DFT results

LuLa4Sc3Si4 (C2/m, monoclinic)
functional: PET-OMAD-S (machine-learned potential)
remark: without LO-TO splitting
highest Γ-point phonon frequency: 320 cm⁻¹

MgCdZn2O4 (Amm2, orthorhombic), +1.6% uniaxial deformation along [010]
functional: PET-OMat-S (machine-learned potential)
remark: without LO-TO splitting
highest Γ-point phonon frequency: 557 cm⁻¹

AgLiClBr (P3m1, trigonal)
functional: PET-OMAD-S (machine-learned potential)
remark: without LO-TO splitting
highest Γ-point phonon frequency: 271 cm⁻¹

Mg2VO4 (Fd-3m)
functional: MACE-MPA-0 (machine-learned potential)
remark: without LO-TO splitting
highest Γ-point phonon frequency: 744 cm⁻¹